## vacuum-separated Hf0.5Zr0.5O2 (100) slab containing 6 cation planes and constructed from the antipolar orthorhombic structure (space group Pbca), indexed with a = 10.0 Å, b = 5.2 Å, c = 5.1 Å, alternating Hf/Zr layers, coverage of 1 NH3 per 27 Å² surface cell on each side
r²SCAN+rVV10 results
remark: not checked against measurements; sensitive to the arrangement of H; the k-mesh can miss a band edge
Eea relative to the bulk conduction-band edge (mean of both sides): 1.30 eV